DFT results

At the r²SCAN ΔSCF level, the (Zn_{Ga} + Sn_{Ga}) complex in beta-Ga₂O₃ (charge 0, on the Ga site with 6 O at 1.94 to 2.07 Å, atom: Sn with 6 O at 1.99 to 2.12 Å, part of the defect) (remark: such values missed their lab check, which had only other elements) shows a core-level Sn 3d binding-energy shift (relative to Sn on Ga's site at charge +1) of -0.49 eV, an initial-state part of the Sn 3d shift (relative to Sn on Ga's site at charge +1) of -0.50 eV and a final-state (screening) part of the Sn 3d shift (relative to Sn on Ga's site at charge +1) of 0.01 eV.